Calculated properties

We ran HSE on orthorhombic BaCaCdPBi (Cmc21) and found that its heat of formation is -0.94 eV per atom.

We ran LDA on Nb3V3IrAu (R3) (remark: doubtful: it includes the strain energy of another functional's geometry) and found that its heat of formation is -0.23 eV per atom.